Computed values

Compound  System  Theory  Remark  log10 of the site-normalized net reaction rate in s⁻¹ at 150 °C, with competing channels neglected  log10 of the site-normalized net reaction rate in s⁻¹ at 250 °C, with competing channels neglected  log10 of the site-normalized net reaction rate in s⁻¹ at 350 °C, with competing channels neglected
amorphous HfO2 with 6.7 OH per nm²  reaction O-H* + Hf(NMe2)4 → O-Hf(NMe2)3* + HNMe2 (Hf(NMe2)4 = tetrakis(dimethylamido)hafnium) at a full inhibitor layer of butyltrihydroxysilane (bound by Si(nBu)(OH)3 + OH* → SiC4H11O3* + H2O; 4.2 per nm²), 1.19 nm² cell, gas at 10 Pa  transition-state theory on r²SCAN+rVV10  not checked against measurements; from a constrained structure, not a true saddle; one patch of a glass that a learned potential made; other bonds change too; the final products' energy is unknown; the reference layer relaxed to a lower form; with estimated vibrations  -63.1  -52.1  -44.5